DFT results

## NiSn3 [P63/m]
r2SCAN+rVV10 results
bulk elastic modulus: 70 GPa

## K2Pt3Te4 [Fmmm]
r2SCAN+rVV10 results
bulk elastic modulus: 25 GPa

## Bi4Pt3Te2 [P21]
DFT-PBEsol results
bulk elastic modulus: 99 GPa

## C2MgO6Sr [R-3]
r2SCAN+rVV10 results
bulk elastic modulus: 93 GPa

## PrBeN [Cmcm]
DFT-r2SCAN results
bulk elastic modulus: 109 GPa

## Pt5SbTi [P4/mmm]
DFT-r2SCAN results
bulk elastic modulus: 199 GPa

## Lu2Ge2O7 [C2/m]
DFT-r2SCAN results
bulk elastic modulus: 142 GPa

## Zr2SeS2 [C2/m]
DFT-r2SCAN results
bulk elastic modulus: 79 GPa

## lithium metaplumbate [C2/c]
DFT-r2SCAN results
bulk elastic modulus: 84 GPa

## delta-dinickel silicide
DFT (LDA) results
bulk elastic modulus: 235 GPa
measured: bulk modulus 147 GPa (Pbnm, third-order Birch-Murnaghan fit to 75 GPa, X-ray diffraction)

## MoTa6 [C2/m]
r2SCAN+rVV10 results
bulk elastic modulus: 214 GPa

## Bi5CoFe4O15 [P1]
DFT-r2SCAN results
bulk elastic modulus: 77 GPa

## CaIn2Se4 [Cccm]
r2SCAN+rVV10 results
bulk elastic modulus: 37 GPa

## Ag2P2Si [I-42d]
DFT-r2SCAN results
bulk elastic modulus: 94 GPa

## Ag3In2O12P3 [C2/c]
r2SCAN+rVV10 results
bulk elastic modulus: 103 GPa

## N6ScTi4 [C2/m]
DFT-r2SCAN results
bulk elastic modulus: 229 GPa

## B2Ir5Sc2Ti [P4/mbm]
DFT-PBEsol results
bulk elastic modulus: 256 GPa

## Mg2TlY3 [P-3m1]
DFT-r2SCAN results
bulk elastic modulus: 51 GPa

## B2Co2Y [I4/mmm]
DFT-r2SCAN results
bulk elastic modulus: 155 GPa

## Co6Fe5Si [Immm]
DFT-r2SCAN results
bulk elastic modulus: 204 GPa

## Ru2Zr [P63/mmc], ISPIN = 1
DFT-r2SCAN results
bulk elastic modulus: 233 GPa

## InLa2N [P63/mmc]
DFT-r2SCAN results
bulk elastic modulus: 61 GPa

## F9FeGa2 [P-3m1]
r2SCAN+rVV10 results
bulk elastic modulus: 126 GPa

## Fe53P [R32]
DFT-r2SCAN results
bulk elastic modulus: 157 GPa